DFT results

When NaInHfF6 (P312) is calculated with PBEsol, the mean electron mass is 0.72 electron masses.

We ran revTPSS on MgThN2 (Pmmn) and found that its mean electron mass is 0.32 electron masses.

When In3Ga2AlP6 (P3m1) is calculated with PBEsol, the mean electron mass is 0.18 electron masses.

We ran LDA on ordered Sr0.5Ca0.5S2 (P2/c) and found that its mean electron mass is 0.56 electron masses.

We ran optPBE-vdW on ordered CsCaSb0.25P0.25As0.5 (I4mm) and found that its mean electron mass is 0.23 electron masses.

When ordered Ba0.25Sr0.75Te (P4/mmm) is calculated with PBEsol (remark: doubtful), the mean electron mass is 0.35 electron masses.

When ordered KSn0.5Ge0.5Te2 (Fmm2) is calculated with PBEsol (remark: doubtful: the gap is so narrow that the bands may be inverted), the mean electron mass is 0.17 electron masses.

We ran r2SCAN on Ba2AgO2F (R-3m) (remark: doubtful) and found that its mean electron mass is 1.00 electron masses.